First-principles data

DFT (r2SCAN) predicts that Bi at the Te position (site 1 of 3) in a sheet of V2Te3 (5.56% Bi doping) has a height between the outermost atoms of 4.751 Å, a mean distance from the doped site to its 3 nearest neighbours of 2.845 Å and a change in area per atom of -0.848 %. hybrid DFT (HSE06) gives a neutral S antisite on the Se site (site 5 of 5) in a sheet of TiSn4S5Se5 (30-atom supercell) a height between the outermost atoms of 3.169 Å, a mean outward shift of the defect site's first shell of neighbours of -0.018 Å and a largest shift of a host atom of 0.074 Å. DFT-PBEsol predicts that a neutral Hf antisite on the Zr site in a sheet of ordered Hf0.6Zr0.4Se2 (30-atom supercell) has a height between the outermost atoms of 3.158 Å, a mean outward shift of the defect site's first shell of neighbours of -0.017 Å and a largest shift of a host atom of 0.019 Å. DFT (r2SCAN) gives Sc at the Zr position (site 1 of 2) in a sheet of Zr4SnSe10 (12.5% Sc doping) a height between the outermost atoms of 3.499 Å, a mean distance from the doped site to its 6 nearest neighbours of 2.712 Å and a change in area per atom of -0.905 %.